First-principles data

The reaction Si-N + H2O → Si-OH + H-N of one molecule with one Si-N bond in amorphous Si2N2O (at one 1.79 Å bond picked for a low transition state, with the attacked Si bonded to 4 N, and the leaving N to 3 Si at angles of 93° and 156° to the bond) was studied in transition-state theory on r2SCAN+rVV10 (remark: not checked against measurements; a learned potential made the glass; may be several orders of magnitude too high; no tunnelling or back reaction), where its base-10 logarithm of the unimolecular rate constant in s⁻¹ for reaction of the pre-reactive complex at 25 °C equals 7.0 and its log10(r/s⁻¹) for the per-bond rate r at 25 °C and an equilibrium gas pressure of 1 bar equals 5.8. nitrogen substituting for oxygen in amorphous indium gallium zinc oxide (In:Ga:Zn = 5:1:3) (at an O site with original bond lengths of 1.91 and 1.99 Å (Zn–O) and 2.25 Å (In–O)) was studied in HSE06 (remark: a learned potential made the glass; not checked against measurements, and a related check on crystals missed; the RPA puts such levels lower in energy; one site in one model), where its (+1/−1) level's depth below the conduction band minimum equals 0.39 eV. Hf0.5Zr0.5O2:La,Si (antipolar Pbca, La = 12.5% of cations, Si = 6.25% of cations, compensating V_O = 3.12% of O sites) (fully relaxed Hf13Zr13La4Si2O62 supercell, one special quasi-random structure) was studied in r²SCAN (remark: not checked against measurements), where its shortest lattice parameter of the pseudocubic cell equals 5.092 Å, its median of the three pseudocubic lattice parameters equals 5.160 Å and its longest edge of the pseudocubic cell equals 5.308 Å. an HEtCp molecule adsorbed on the (111) surface of nickel (EtCpH: 1-ethylcyclopentadiene) was studied in detailed balance with unit sticking on r2SCAN+rVV10//rev-vdW-DF2 (remark: the same calculation in rev-vdW-DF2 missed its lab check on binding energies), where its log10 of the rate constant for desorption in s⁻¹ at 200 °C equals -2.4, its log10 of the rate constant for desorption in s⁻¹ at 300 °C equals 1.2 and its log10 of the rate constant for desorption in s⁻¹ at 400 °C equals 3.7. A surface Al atom (bonded to 5 O; 1.4 Å below the adsorbate-free surface's top heavy atom) beside the adsorbed product of the step O-MoF5* + H2O → O-MoF4(OH)* + HF (earlier: MoF6 binds at O-H and loses F as HF) on hydroxylated α-Al2O3(0001), with 15.3 bridging OH per nm² (coverage 0.73 per nm²) was studied in r2SCAN on r2SCAN+rVV10 geometries (remark: the product may have lower forms), where its atoms-in-molecules (AIM) charge on Al in the ground state equals 2.50 e and its final-state Bader charge of Al, including the core-hole charge equals 2.96 e. a proton bound to O at the 180° domain wall on (11-20) in R3c LiNbO3 (Y wall, q = +1, defect at rhombohedral fractional coordinates (0.25, 0.625, 0.875) of the non-polar parent, wall area per defect 82 Å²) was studied in r2SCAN on r2SCAN+rVV10 geometries (remark: not checked against measurements; the defect changes its form as the wall passes; uncorrected for its images' field, which can attract the wall), where its activation energy for the domain wall to step through the defect (easier direction) equals 0.104 eV, its barrier to the wall stepping through the defect in the less favorable direction equals 0.149 eV, its overall energy barrier for the domain wall to pass the defect, easier direction equals 0.600 eV and its largest overall uphill energy for the domain wall to get past the defect, harder of the two directions equals 0.633 eV. As on Cd's site in wurtzite CdS (space group P63mc) (with the pure elements as reservoirs) was studied in rev-vdW-DF2 with HSE06 band edges (remark: not checked against measurements), where its formation energy for EF in the middle of the band gap equals 1.83 eV and its stable charge state q at midgap EF equals 1 e. a parallel bilayer of trigonal prismatic MoS2 with metal over metal and anion over anion (stacking sequence read from the bottom up, capital letters denote anions) was studied in optB86b-vdW (remark: not checked against measurements; sensitive to the choice of valence shells), where its total energy relative to the AbA BcB configuration equals 68.89 meV per unit cell and its interlayer distance between facing atomic planes equals 3.638 Å.